* hexagonal SrAlSi (P-6m2): DFT (r2SCAN) permittivity at 633 nm (ε1) 8.6, permittivity at 633 nm (ε2) 5.0
* rhombohedral La$_2$Au$_6$Ga$_3$ (R-3c): DFT (r2SCAN) permittivity at 633 nm (ε1) -3.5, permittivity at 633 nm (ε2) 20
* hexagonal Sc$_3$IrIn$_3$Ge$_2$ (P-62m): DFT (r2SCAN) permittivity at 633 nm (ε1) 11, permittivity at 633 nm (ε2) 21
* cubic Mg$_2$ZrIr (F-43m): DFT (r2SCAN) permittivity at 633 nm (ε1) 21, permittivity at 633 nm (ε2) 19
* rhombohedral MnIO$_2$ (R-3m): r2SCAN+U permittivity at 633 nm (ε1) -1.7, permittivity at 633 nm (ε2) 1.8
* tetragonal YAu$_8$Al$_4$ (I4/mmm): DFT (r2SCAN) permittivity at 633 nm (ε1) -11, permittivity at 633 nm (ε2) 18
* tetragonal Ba$_2$Zn$_3$Al$_5$ (P-4m2): DFT (r2SCAN) permittivity at 633 nm (ε1) -3.3, permittivity at 633 nm (ε2) 26
* B2 HfOs: DFT (r2SCAN) permittivity at 633 nm (ε1) 23, permittivity at 633 nm (ε2) 17